First-principles data

Task: estimate the PBEsol on HSE06 geometries result for the (Ge(Si) + C(i)) complex in diamond cubic Si (space group Fd-3m, cubic) (charge +1, spin 1/2, about Cs symmetry, nucleus: C with 3 Si at 1.77 to 1.85 Å, part of the defect and with the most spin) (remark: sensitive to the k-mesh).
Answer: spin density integrated over the atom's Voronoi cell 0.191 electrons

Q: What does r2SCAN on HSE06 geometries give for the (B(C) + B(C)) complex in 4H-SiC (4H polytype, charge +1, spin 1/2, on the quasi-cubic site of C and the quasi-cubic site of C, about C1 symmetry, nucleus: C with 4 Si at 1.88 to 1.90 Å, 2.97 Å from the atom with the most spin) (remark: probably depends on the cell's size)?
A: The spin density integrated over the atom's Voronoi cell is 0.105 electrons.

Q: What does PBEsol on HSE06 geometries give for the (Ti(Hf) + V(O)) complex in monoclinic HfO2 (space group P21/c, monoclinic) (charge +1, spin 1/2, on the O site with 3 Hf at a mean 2.08 Å, about C1 symmetry, nucleus: Hf with 6 O at 2.00 to 2.21 Å, 3.56 Å from the atom with the most spin)?
A: The spin density integrated over the atom's Voronoi cell is 0.046 electrons.